HRhSe₂ [Pmn2₁, No. 31] | r2SCAN+D3(BJ) | lowest zone-centre optic mode frequency (negative when imaginary) 55.04 cm^-1
KMnO₂ [P2/c, No. 13] | hybrid DFT (HSE06) | highest spin moment of any atom 3.448 μB
TiPdIn [Cmcm, No. 63] | hybrid DFT (HSE06) | calculated band gap Eg 0.00 eV
ordered Mg₀.₇₅Zn₀.₂₅O [P6̄m2, No. 187], ε = +3% along [112̄0], all other strain components zero | rigid-ion Morse (force field) | energy relative to the unstrained structure 5.301 meV per atom | longitudinal stress in uniaxial tension (+) or compression (−) 4.939 GPa
ordered Ba₂Zn₀.₅Cd₀.₅ [Cmmm, No. 65], -1.5% equibiaxial strain in (001) | r2SCAN+SOC | V/N 44.7 Å³/atom
BaMgO₂ [P4/nmm, No. 129] | mBJ | electron band mass 0.60 m_0
trigonal BaSi₂ [P3̄m1, No. 164], -0.75% equibiaxial strain in (0001) | HSEsol | DOS within ~0.2 eV of EF 0.221 states/eV per atom | average Fermi velocity 6.281 10⁵ m/s | energy relative to the unstrained structure 1.388 meV per atom | half-trace of the in-plane stress tensor (compression negative) -1.195 GPa
Ga₇N₂P₄As [R3m, No. 160] | hybrid DFT (HSE06) | E_f -0.27 eV per atom
LiYPdSi [F4̄3m, No. 216] | DFT (PBEsol) | E_f -0.74 eV per atom
Ag₄CuAu₃Sb₄ [I4̄2m, No. 121] | DFT (PBEsol) | lowest zone-centre optic mode frequency (negative when imaginary) 24.50 cm^-1
BaYAgS₂Se [Cmcm, No. 63] | PET-MAD-S 1.6 (machine-learned potential) | V/N 25.7 Å³/atom
MgNb₂Ni₃ [P4/mmm, No. 123], +0.8% equibiaxial strain in (001) | DFT (PBEsol) | V/N 13.8 Å³/atom
VReSb4 [Cm] | TM | DOS within ~0.2 eV of EF 0.492 states/eV per atom
CsAcSeTe [R3m] | optB88-vdW | V/N 41.9 Å³/atom
Hf3NbBi2P2 [P3m1] | DFT (r2SCAN) | density ρ 11.04 g cm⁻³ | average distance from each atom to its closest neighbor 2.650 Å | lattice parameter a 3.814 Å | unit cell dimension c 13.23 Å | mean distance d_avg of the 3 nearest atoms from the Nb site 2.499 Å
Ba₃NiO₄ [I4/mmm, No. 139] | DFT (PBEsol) | lowest zone-centre optic mode frequency (negative when imaginary) -28.87 cm^-1
CdZn5S4Se2 [P3m1], +6.75% shear strain between [0001] and [11-20] | DFT (PBEsol) (remark: without LO-TO splitting) | maximum zone-center phonon frequency (no LO-TO splitting) 336 cm^-1
MgHfIrGa [F4̄3m, No. 216] | rSCAN | V/N 16.2 Å³/atom
Fr₂LuAgBr₆ [Fm3̄m, No. 225], -1.5% axial strain in the [110] direction | DFT (r2SCAN) | V/N 35.1 Å³/atom
Cd₃Zn₃Se₅Te [P3m1, No. 156] | Stillinger-Weber (force field) | V/N 26.0 Å³/atom
Cs₄AuIBrCl [P2/m, No. 10] | PET-MAD-S 1.6 (machine-learned potential) | Hill-averaged shear modulus GH 5.31 GPa | Hill-averaged Young's modulus 13.73 GPa | highest Gamma-point phonon wavenumber of the calculated cell 106.6 cm^-1 | Poisson's ratio (Hill) 0.292 | polycrystalline longitudinal sound velocity 2.097 km s⁻¹ | polycrystalline shear wave velocity 1.136 km s⁻¹
Rb₄Ta₃NbO₁₂ [Im3̄m, No. 229], lattice parameters set to K₄Ta₃NbO₁₂ values | HISS | calculated band gap Eg 4.04 eV
MgCd₂Zn₂O₅ [R3m, No. 160], +2% equibiaxial strain in (101̄0) | DFT-LDA | V/N 13.3 Å³/atom
BaRuRhP₂ [I4̄m2, No. 119] | DFT (PBEsol) | c33 120.5 GPa | c44 35.23 GPa | Poisson's ratio (Hill) 0.264 | polycrystalline longitudinal sound velocity 5.041 km s⁻¹ | polycrystalline shear wave velocity 2.856 km s⁻¹ | θD^el 352.5 K
RuGa₂ [Fddd, No. 70], +1.5% equibiaxial strain in (001) | MACE-MPA-0 (machine-learned potential) | V/N 14.7 Å³/atom
SrLuCuS₃ [Cmcm, No. 63] | PET-OMAD-S (machine-learned potential) | bulk modulus 57 GPa
Cd₃In₂GaAs₃S₃ [Cm, No. 8] | DFT (PBEsol) | E_f -0.43 eV per atom
LaPdSi [P6₃/mmc, No. 194] | N12 (remark: without LO-TO splitting) | maximum zone-center phonon frequency (no LO-TO splitting) 316 cm^-1
ZnIn3AsS4 [P1] | PBEsol+D3 | V/N 24.0 Å³/atom
double perovskite Sr2AlTaO6 [Fm-3m], +2.4% uniaxial strain along [001] | DFT (r2SCAN) | energy relative to the unstrained structure 4.968 meV per atom | longitudinal stress in uniaxial tension (+) or compression (−) 5.402 GPa
VRh [P2/m, No. 10], +2% equibiaxial strain in (001) | optB88-vdW | calculated band gap Eg 0.00 eV
Ba₂CaWO₆ [C2/m, No. 12], +2% axial strain in the [001] direction | DFT (PBEsol) | energy relative to the unstrained structure 2.892 meV per atom | longitudinal stress in uniaxial tension (+) or compression (−) 3.188 GPa